Simulation summary

| crystal | symmetry | system | method | result |
|---|---|---|---|---|
| TaRh3 | P63/mmc | - | HSE06 hybrid DFT | density of states N(E) averaged over approximately E_F ± 0.2 eV 0.503 states/eV per atom |
| MoNi2 intermetallic | Cmcm | (001) facet, slab thickness = 8.3 Å | r2SCAN meta-GGA | density of states N(E) averaged over approximately E_F ± 0.2 eV 0.862 states/eV per atom |
| TaRu3 intermetallic | - | (0001) slab, thickness ≈ 9 Å, Al substituted for the outermost Ru | v2-sregTM | density of states N(E) averaged over approximately E_F ± 0.2 eV 0.827 states/eV per atom |
| Mg2Ru2Sn intermetallic | - | (100) slab, slab thickness of about 10 Å, indexed in the ordered cell, Mg atoms nearest the surface replaced with Cd | DFT-LDA | density of states N(E) averaged over approximately E_F ± 0.2 eV 0.948 states/eV per atom; largest on-site spin moment 0.000 Bohr magnetons |
| Nb3IrPt2 intermetallic | P4/mmm | - | OFR2 | density of states N(E) averaged over approximately E_F ± 0.2 eV 0.674 states/eV per atom |
| LaSc2Al3 intermetallic | P4/mmm | (110) facet, slab thickness = 12.2 Å | HSE06 hybrid DFT | density of states N(E) averaged over approximately E_F ± 0.2 eV 0.345 states/eV per atom |
| HfTi2C2N | I4mm | (110) facet, slab thickness = 6.6 Å | GGA-PBEsol | density of states N(E) averaged over approximately E_F ± 0.2 eV 0.276 states/eV per atom |
| Ti2Ni2Zn3 intermetallic | R-3m | (10-11) facet, slab thickness = 10.7 Å | r²SCAN+rVV10 | density of states N(E) averaged over approximately E_F ± 0.2 eV 0.571 states/eV per atom |
| Ru4Ni intermetallic | Immm | (001) facet, slab thickness = 19.6 Å | vdW-DF-cx | density of states N(E) averaged over approximately E_F ± 0.2 eV 1.073 states/eV per atom |
| MgRh2Ni intermetallic | I-4m2 | (100) facet, slab thickness = 3.7 Å | vdW-DF | density of states N(E) averaged over approximately E_F ± 0.2 eV 1.606 states/eV per atom |
| Ti4MoIr3 intermetallic | I4/mmm | (100) facet, slab thickness = 8.8 Å | GGA-PBEsol | density of states N(E) averaged over approximately E_F ± 0.2 eV 0.721 states/eV per atom |
| YRh2Zn2 | P4/mbm | - | r²SCAN+D3(BJ) | density of states N(E) averaged over approximately E_F ± 0.2 eV 0.289 states/eV per atom |
| MgSc2In intermetallic | Pmmm | (110) facet, slab thickness = 5.2 Å | HSE06 hybrid DFT | density of states N(E) averaged over approximately E_F ± 0.2 eV 0.824 states/eV per atom |
| Ti4AuInC2 | P-6m2 | (11-20) surface, 6.1 Å film | r2SCAN meta-GGA | density of states N(E) averaged over approximately E_F ± 0.2 eV 0.601 states/eV per atom |
| zirconium tantalum sulfide (Zr4TaS10) | C2/m | 2D sheet, 1 ML | r2SCAN meta-GGA | density of states N(E) averaged over approximately E_F ± 0.2 eV 0.291 states/eV per atom |
| Hf4BiAsP2 | P-6m2 | - | r2SCAN meta-GGA | density of states N(E) averaged over approximately E_F ± 0.2 eV 0.215 states/eV per atom |